Simulation summary

Formula, Case, Theory, Remark, Result
amorphous SiO2 with 4.1 OH per nm², "band of the antisymmetric Si-O stretch of O bonded to two Si (one mode per cell) at the reacting site after the step O-H* + SiMe3Cl → O-SiMe2Cl* + CH4, 1.5 nm² cell", PBEsol, "one small patch, and a learned potential made the glass; the product may have lower forms", average interatomic distance in the bonds that stretch 1.625 angstrom
clean Si(111)-2×2 with adatoms, "band of the Si-C stretch of CH3 bonded to Si (mixed with the wag of SiH2 bonded to C and Si; one mode per cell) at the reacting site after the step SiH3CH3(g) → SiH2CH3* + H* (at an adatom and the nearest rest atom (bare Si and bare Si)), 1.5 nm² supercell", r²SCAN+rVV10, the product may have lower forms, average interatomic distance in the bonds that stretch 1.871 angstrom; Cartesian interatomic force constant along the bond 14.2 eV/Å²; portion of the band attributable to the stated motion 61 %